V$_2$Mn in P-3m1, No. 164, (0001) face, 7.8-Å-thick slab
functional: PBE
remark: doubtful
γ$_{surf}$: 2.79 J/m2

ordered Mg$_{0.5}$Zn$_{0.5}$Se in R3m, No. 160, (11-20) face, 4.1-Å-thick slab
functional: LDA
remark: doubtful: it includes the strain energy of another functional's geometry
γ$_{surf}$: 0.44 J/m2

theta-Al$_2$O$_3$ in C2/m, No. 12, (110) face, 5.7-Å-thick slab
functional: PET-MAD-S 1.6 (machine-learned potential)
γ$_{surf}$: 1.71 J/m2
experimental value: Al2O3 (phase not stated): mean surface energy 0.905 J/m² (face)

ZrSiSe in P4/nmm, No. 129, (100) face, 12.6-Å-thick slab
functional: PBEsol
γ$_{surf}$: 1.73 J/m2

NaTl-type LiZn in Fd-3m, No. 227, (111) face, 7.1-Å-thick slab
functional: PBE
γ$_{surf}$: 0.72 J/m2

pyrite-type CoTe$_2$, (110) face, 6.7-Å-thick slab
functional: PET-OMAD-S (machine-learned potential)
γ$_{surf}$: 0.77 J/m2

orthorhombic FeTe$_2$, (010) face, 12.3-Å-thick slab
functional: PBE
remark: doubtful: it includes the strain energy of another functional's geometry
γ$_{surf}$: 0.83 J/m2

MnNbC2 in P63/mmc, (10-10) surface, 9.8 Å film
functional: r2SCAN
remark: doubtful: it includes the strain energy of another functional's geometry
γ$_{surf}$: 1.72 J/m2

h-TiAl$_2$, (010) face, 6.0-Å-thick slab
functional: WC
remark: doubtful: it includes the strain energy of another functional's geometry
γ$_{surf}$: 1.72 J/m2

ordered PtGe$_{0.5}$Si$_{0.5}$ in P2$_1$/m, No. 11, (010) face, 5.5-Å-thick slab
functional: PET-OMAD-S (machine-learned potential)
γ$_{surf}$: 1.48 J/m2

WC-type NbN, (11-20) face, 8.8-Å-thick slab
functional: WC
remark: doubtful: it includes the strain energy of another functional's geometry
γ$_{surf}$: 3.20 J/m2

WGeSi in I4mm, No. 107, (100) face, 6.5-Å-thick slab
functional: r²SCAN+SOC
remark: doubtful: it includes the strain energy of another functional's geometry
γ$_{surf}$: 2.45 J/m2

TiMo$_5$ in P4/mmm, No. 123, (101) face, 6.0-Å-thick slab
functional: MACE-MPA-0 (machine-learned potential)
γ$_{surf}$: 2.99 J/m2

half-Heusler ScNiSb, (110) face, 19.2-Å-thick slab
functional: r2SCAN
remark: doubtful: it includes the strain energy of another functional's geometry
γ$_{surf}$: 1.53 J/m2

GaAlBAs$_3$ in P3m1, No. 156, (11-20) face, 7.7-Å-thick slab
functional: PET-OMat-S (machine-learned potential)
γ$_{surf}$: 0.47 J/m2

W$_2$Mo in I4/mmm, No. 139, (001) face, 4.7-Å-thick slab
functional: PBEsol
γ$_{surf}$: 4.53 J/m2